Computed values

P on the Si site at the (110) twin boundary in MnP-type NiSi (solute concentration per unit boundary area: 1.47 nm⁻²) was studied in r2SCAN (remark: not checked against measurements), where its segregation energy from the same sort of site in bulk NiSi (negative if bound) (most stable site) equals -0.10 eV.